{"formula": "CaScSb", "sg": "P4/nmm", "case": "neutral Xe interstitial, 24-atom cell, from the pure elements", "xc": "r2SCAN", "E_form [eV]": 5.4}
{"formula": "Ni6SiSb", "sg": "P4/mmm", "case": "Sn dopant on a Si site, 1 out of 4", "xc": "HSE06", "ΔE_sub [eV]": 1.0}
{"formula": "Al7P2As5", "sg": "I-4m2", "case": "neutral P interstitial, 70-atom supercell", "xc": "HISS", "calculated width of the largest electronic gap close to EF [eV]": 1.491, "calculated electronic gap between occupied and empty levels [eV]": 1.491, "total spin moment ms of the cell [μB]": 1, "largest atomic spin magnetic moment [μB]": 0.304}
{"formula": "WIr2Al (1 1 0)", "sg": "P4/mmm", "case": "film thickness 10.0 Å", "xc": "HSE12s+SOC", "work function φ [eV]": 4.8}
{"formula": "Ti4WMn5 (1 0 1)", "sg": "P4/mmm", "case": "film thickness 11.6 Å", "xc": "PBEsol", "E_surf [J/m2]": 3.0}
{"formula": "SbTaO4", "sg": "Pnna", "case": "Sn dopant on a Ta site, 1 out of 8", "xc": "PBEsol", "ΔE_sub [eV]": 6.1}
{"formula": "Ti3GeN", "sg": "Cmcm", "xc": "r2SCAN+D3(BJ)", "density of states N(E) averaged over approximately EF ± 0.4 eV [states/eV per atom]": 0.507}
{"formula": "CaY2Cu", "sg": "P4/mmm", "xc": "PBEsol", "density of states N(E) averaged over approximately EF ± 0.4 eV [states/eV per atom]": 1.256}
{"formula": "TiRuSi", "sg": "Pnma", "case": "As dopant on a Si site, 1 out of 8", "xc": "mBEEF", "density of states N(E) averaged over approximately EF ± 0.4 eV [states/eV per atom]": 0.474}
{"formula": "Ba3CaRu2O9", "sg": "P-3m1", "case": "Fe substituting for Ru, 16.7% Fe", "xc": "PBEsol", "remark": "doubtful: a missing or small moment may come from starting with too little spin, or none", "DOS spin polarization near EF [%]": -3.31}
{"formula": "Y6RhTe2", "sg": "P31m", "case": "neutral Te interstitial, 27-atom host supercell, chemical potentials taken from the elemental phases", "xc": "HSE06", "remark": "doubtful: it includes the strain energy of another functional's geometry", "E_form [eV]": -0.6}
{"formula": "Sn2Ge3Te5", "sg": "Cm", "case": "neutral Te interstitial, 40-atom supercell", "xc": "DD-PBE0", "calculated electronic gap between occupied and empty levels [eV]": 0.197}